crystal	space group	case	theory	remark	result
NbRu(101) on TbMg(110)	-	-	r²SCAN+rVV10	-	work of separation 3.14 J/m²; shortest distance across 2.72 Å; contact potential 0.858 eV
Au(100) on RbN3(112)	-	-	r²SCAN+rVV10	this method failed a lab check: work of separation	work of separation 0.495 J/m²
NiAl(110) on Sb(0001)	-	-	r²SCAN+rVV10	-	work of separation 1.04 J/m²; shortest distance across 2.46 Å; contact potential 0.638 eV
Au(100) on Ag2BaGeS4(001)	-	-	r²SCAN+rVV10	this method failed a lab check: work of separation	work of separation 1.05 J/m²
PdS(101)/SnO2(100)	-	-	r²SCAN+rVV10 with HSE06 band edges	-	valence offset (film less substrate) 2.01 eV; conduction offset (film less substrate) 0.0354 eV
BaF2(110) on trigonal SiO2(10-11), lattice match 2	-	-	r²SCAN+rVV10	-	shortest distance across 1.61 Å
Ca4As2O	I-42d	-	hybrid DFT (HSE06)	-	calculated band gap 1.53 eV
vertical LaOI/GaS heterostructure of monolayers	-	-	r²SCAN+rVV10 with HSE06 band edges	-	electron barrier from the lower sheet into the upper 1.04 eV
HfS3(001)/Lu2Ti2O7(110)	-	-	r²SCAN+rVV10 with HSE06 band edges	-	valence offset (film less substrate) 0.225 eV; conduction offset (film less substrate) -2.11 eV
Ir(110) on HgIn(11-20), lattice match 4	-	-	r²SCAN+rVV10	-	work of separation 3.49 J/m²; shortest distance across 2.67 Å; contact potential 0.911 eV
amorphous La2Sn2O7 on GaN	-	-	r²SCAN with hybrid band edges	a learned potential made the glass; this method failed a lab check: barrier for electrons	electron barrier 0.0940 eV
pyrochlore La2Hf2O7	Fd-3m	(110) surface	DFT (r2SCAN)	-	surface energy 1.42 J/m2
ZrC(100) on Au(111), lattice match 2	-	-	r²SCAN+rVV10	-	work of separation 2.05 J/m²; shortest distance across 2.15 Å; contact potential -1.13 eV
Zn2AsI	I-42d	-	r²SCAN+rVV10	-	volume 26.8 Å³/atom
vertical LaOBr/SnS2 heterostructure of monolayers	-	-	HSE06 with r²SCAN's spin-orbit shift	-	calculated lower sheet's gap 2.46 eV; calculated upper sheet's gap 5.54 eV
Zr6ZnTl	Pm-3	-	DFT (r2SCAN)	-	shear modulus 61 GPa; Young's modulus 152 GPa